| compound | symmetry | functional | result |
|---|---|---|---|
| Cs3Na2PuCl9 | P-3m1 | r2SCAN+U | site moments (Pu) 3.86 μB |
| Ga-Sn compound Ga7Sn | Fm-3m | r2SCAN meta-GGA | field gradient Vzz (Sn) 0.00 ×10²¹ V/m² |
| scandium gold carbide (Sc4AuC2) | Cmcm | r2SCAN meta-GGA | calculated band gap with spin-orbit coupling 0.00 eV |
| LiCaWF8 | I-4 | r2SCAN with spin–orbit coupling | spin magnetisation 0.09 T |
| Ca-Ni-Ga compound CaNi2Ga2 | P4/nmm | r2SCAN meta-GGA | states at the Fermi level 0.60 per eV per atom |
| NbPdGe | Pnma | r2SCAN meta-GGA | states at the Fermi level per eV per atom of its element (Nb 4d) 1.02; states at the Fermi level per eV per atom of its element (Pd 4d) 0.37; states at the Fermi level per eV per atom of its element (Ge 4s) 0.013; states at the Fermi level per eV per atom of its element (Ge 4p) 0.21 |
| Sr-Ca-Cu compound Sr2CaCu2 | P4/mbm | r2SCAN meta-GGA | elastic constant (C11) 41.6 GPa; elastic constant (C12) 17.6 GPa; elastic constant (C13) 22.2 GPa; elastic constant (C33) 41.1 GPa; elastic constant (C44) 19.1 GPa; elastic constant (C66) 16.4 GPa |
| Ba-Rh-Pt-Au compound Ba6RhPtAu | P-31c | r2SCAN meta-GGA | shear modulus 9.2 GPa; Young's modulus 23.9 GPa; Poisson ratio 0.30; density 5.48 g/cm³; hydrostatic bulk modulus 20.2 GPa; universal anisotropy index 0.06 |
| Ga2Te2S | Cc | r2SCAN with spin–orbit coupling | valence spin splitting 50 meV; valence spin splitting coefficient α 0.49 eV Å; conduction spin splitting 10 meV; conduction spin splitting coefficient α 0.30 eV Å |
| Ca3GaN3 | P21/c | r2SCAN meta-GGA | electron density of states mass 0.31 m_e; effective density of conduction states at 300 K 4.4e+18 per cm³; distance to the next conduction band 0.52 eV; hole mass 4.8 m_e; hole density of states mass 8.6 m_e; effective density of valence states at 300 K 6.3e+20 per cm³ |
| Y-Zn compound YZn8 | I4/mmm | r2SCAN meta-GGA | mean Bader basin volume (Y) 15.4 Å³; mean Bader basin volume (Zn) 16.2 Å³ |
| RbSbCl4 | P21/c | r2SCAN+rVV10 | mean Bader basin volume (Rb) 27.4 Å³; mean Bader basin volume (Sb) 22.8 Å³; mean Bader basin volume (Cl) 31.3 Å³ |
| Y-Rh-Pt compound Y2RhPt | Fm-3m | r2SCAN meta-GGA | mean Bader charge (Y) 1.69 e; mean Bader charge (Rh) -1.51 e; mean Bader charge (Pt) -1.87 e |
| InSbSe | Cm | r2SCAN+rVV10 | electron mass within layers 0.18 m_e; electron density of states mass 0.34 m_e; effective density of conduction states at 300 K 5e+18 per cm³; distance to the next conduction band 0.84 eV; hole mass 0.50 m_e; hole mass within layers 1.2 m_e |
| barium strontium titanium oxide (BaSr2TiO5) | Immm | r2SCAN meta-GGA | electrons per atom (filled shells, Ba 5p) 5.9; band centre from the valence band top (filled shells, Ba 5p) -10.99 eV; electrons per atom (filled shells, Ti 3d) 2.0; band centre from the valence band top (filled shells, Ti 3d) -2.66 eV; electrons per atom (filled shells, O 2p) 5.2; band centre from the valence band top (filled shells, O 2p) -1.55 eV |
| sodium silver zinc fluoride (Na3Ag3ZnF8) | R-3m | r2SCAN meta-GGA | calculated band gap 2.27 eV |